Calculated properties

At the r2SCAN + SOC level, electrons in B2 HfRu (Pm-3m) (remark: The undoped crystal's own electrons and holes change the coefficient by 10 μV/K or more up to 10²¹ per cm³ at 300 K, up to 10²¹ at 600 K and up to 10²¹ at 900 K, and the second set's often at heavier doping and lower temperature too. Those values, of which some even have their sign reversed, hang on the overlap, and on giving electrons and holes the same relaxation time) shows a thermopower S with 1e+18 carriers/cm³ at 600 K of 9 μV K⁻¹, a thermopower S with 1e+19 carriers/cm³ at 600 K of 9 μV K⁻¹, a thermopower S with 1e+20 carriers/cm³ at 600 K of 9 μV K⁻¹ and a thermopower S with 1e+21 carriers/cm³ at 600 K of 3 μV K⁻¹.
According to HSE06 + SOC, holes in SrBa₂O₃ (P3̄m1) has a thermopower S with 1e+18 carriers/cm³ at 600 K of 827 μV K⁻¹, a thermopower S with 1e+19 carriers/cm³ at 600 K of 629 μV K⁻¹, a thermopower S with 1e+20 carriers/cm³ at 600 K of 431 μV K⁻¹ and a thermopower S with 1e+21 carriers/cm³ at 600 K of 240 μV K⁻¹.
At the r2SCAN + SOC level, electrons in MgSeO4 (Cmcm) shows a thermopower S with 1e+18 carriers/cm³ at 600 K of -502 μV K⁻¹, a thermopower S with 1e+19 carriers/cm³ at 600 K of -306 μV K⁻¹ and a thermopower S with 1e+20 carriers/cm³ at 600 K of -131 μV K⁻¹.
At the HSE06 + SOC level, holes in TiCaSiO₅ (C2/c) shows a thermopower S with 1e+18 carriers/cm³ at 600 K of 813 μV K⁻¹, a thermopower S with 1e+19 carriers/cm³ at 600 K of 614 μV K⁻¹, a thermopower S with 1e+20 carriers/cm³ at 600 K of 416 μV K⁻¹ and a thermopower S with 1e+21 carriers/cm³ at 600 K of 222 μV K⁻¹.